Crystal	Symmetry	Method	Result
Mg$_{12}$Pd$_{5}$Ga$_{2}$	C2/m	r2SCAN	ρλ figure of merit along the worst transport axis 21.7 ×10⁻¹⁶ Ω m²
Pd$_{4}$Te	P$\bar{4}$2$_{1}$c	r2SCAN	interband part of Im ε(ω) at a photon energy of 3 eV 11; interband part of Im ε(ω) at a photon energy of 5 eV 6.6
monoclinic K2CuHCl6	P2_1/c	r2SCAN+rVV10	shortest H–Cl bond length 1.57 Å; shortest Cu–Cl bond length 2.15 Å; shortest K–Cl bond length 3.17 Å
Y$_{5}$Si$_{3}$H	P6$_{3}$/mcm	r2SCAN	ε$_{1}$ at 633 nm 8.1; ε$_{2}$ at 633 nm 14
Sc2MgGa9	P4/mmm	r2SCAN	heat of formation -0.34 eV per atom
NH4ReCl6	C2/c	r2SCAN+rVV10	on-site magnetic moment m_Re 1.24 μB
W$_{2}$MoCr	P4/mmm	r2SCAN	η of the EFG at Cr 0.00; magnitude of the Cr quadrupole coupling constant 5.14 MHz; highest NQR transition frequency for Cr 2.57 MHz
Ca$_{2}$NiSbO$_{6}$	P$\bar{1}$	HSE06	calculated minimum direct band gap 1.77 eV; calculated band gap in the presence of spin-orbit coupling 1.71 eV